- NiBi2PtO6 (R3): BEEF-vdW largest single-site spin moment (m_max) 1.481 μB
- VSr₃Si₂O₈ (P3̄m1): MS0 largest single-site spin moment (m_max) 2.612 μB
- Cr₂Mg₂O₇ (110) (C2/m), 9.9-Å-thick slab: HSE06 largest single-site spin moment (m_max) 1.908 μB
- Ga₃Co₄Hf₂ (010) (C2/m), 6.4-Å-thick slab: TASK (remark: doubtful) largest single-site spin moment (m_max) 1.179 μB
- Co₃SrBaO₅ (Imm2): HSE06 largest single-site spin moment (m_max) 2.635 μB
- Cs2SnCl4Br2 (I4/mmm), neutral Cs interstitial, 36-atom cell: DD-r²SCANH largest single-site spin moment (m_max) 0.150 μB
- Fe2Te (P-3m1), sheet, 1 layer: HSE12s largest single-site spin moment (m_max) 3.255 μB
- NiSO₄ (Cmcm): r2SCAN (remark: not the ground state) largest single-site spin moment (m_max) 1.731 μB [lab value: ordered moment 2.1 μB (orthorhombic, for Ni, 4.2 K)]
- Ba3FeSn2O9 (P-3m1): HISS largest single-site spin moment (m_max) 3.904 μB
- Zn₆NbTi₅ (001) (Immm), 5.9-Å-thick slab: PBEsol (remark: doubtful) largest single-site spin moment (m_max) 0.431 μB
- VHf₂Se₆ (R3̄): HSE12s largest single-site spin moment (m_max) 1.862 μB
- V₃BaO₈ (P2₁/m): r2SCAN largest single-site spin moment (m_max) 0.703 μB
- PbFCl-type NdSeF (100), 8.0-Å-thick slab: PBEsol largest single-site spin moment (m_max) 3.010 μB
- beta-Al2TiO5 (Cmcm), Ru substituting for Ti, 16.7% Ru: PBEsol (remark: doubtful: two programs disagree under PBEsol) largest single-site spin moment (m_max) 1.147 μB
- CsVAsPS7 (P1): r2SCAN largest single-site spin moment (m_max) 1.834 μB, enthalpy of mixing ΔH_mix from the C2 end members CsVP₂S₇ and CsVAs₂S₇ -1.366 meV/atom
- VTi₂ZrN₄ (F222): HSE06 (remark: doubtful) largest single-site spin moment (m_max) 2.154 μB